First-principles data

Task: estimate the HSE06 result for C13H10CdFNO5 (space group P-1).
Answer: calculated band gap 4.33 eV

Task: estimate the r2SCAN+rVV10 result for C44H26 (space group P-1, triclinic).
Answer: ΔE_f 0.02 eV/atom

Task: estimate the r2SCAN result for YBiO3 (space group C2/c, monoclinic).
Answer: bulk modulus K 69 GPa

Task: estimate the r2SCAN+rVV10 result for LiBa2GaSe4 (space group P21/m, monoclinic).
Answer: splitting of the top two valence bands 0.15 eV